Calculated properties

[CHGNet 0.3.0 (machine-learned potential)] tetragonal ordered Ge0.5Si0.5O2 (space group #109), biaxially strained by +0.5% in the (001) plane: atomic volume = 9 Å³/atom